Within HISS, a (100)-oriented Yb3Co surface [Pnma] (7.1 Å thick layer) is found to have a work function Φ of 2.5 eV. Within DFT (r2SCAN), the (110) surface of TaAu5 [C2/m] (8.3 Å film) is found to have a work function Φ of 5.0 eV. a (100)-oriented WCrB surface [Pnma] (8.8 Å thick layer) was studied in DFT (PBEsol), where its work function Φ equals 4.9 eV. Within DFT (r2SCAN), a slab model of the (10-10) surface of CaSn2 (ca. 12 Å thick, outermost tin exchanged for lead) (remark: doubtful) is found to have a work function Φ of 4.2 eV. Within DFT (PBEsol), a (100)-oriented Ag2Cu surface [P4/nmm] (9.9 Å thick layer) is found to have a work function Φ of 4.3 eV. Within hybrid DFT (HSE06), the (10-10) surface of SrAu6Si [R-3m] (5.8 Å film) (remark: doubtful) is found to have a work function Φ of 4.3 eV. a (001)-oriented MnCoPt2Ni2 surface [P2/m] (12.7 Å thick layer) was studied in hybrid DFT (HSE06), where its work function Φ equals 4.6 eV. Within DFT (r2SCAN), a (110)-oriented MnPd4Al5 surface [P4/mmm] (4.3 Å thick layer) is found to have a work function Φ of 4.7 eV. a (100)-oriented Ag4Al surface [I4/m] (9.5 Å thick layer) was studied in DFT-LDA, where its work function Φ equals 4.5 eV. Within vdW-DF, a (010)-oriented Ca6Zn5Ga surface [Cmmm] (22.9 Å thick layer) is found to have a work function Φ of 2.0 eV. The (110) surface of Co4Pt4Ni [I4/mmm] (11.2 Å film) was studied in DFT (r2SCAN), where its work function Φ equals 4.9 eV. Within hybrid DFT (HSE06), a (10-10)-oriented TiMoSi surface [P-62m] (11.9 Å thick layer) is found to have a work function Φ of 4.3 eV.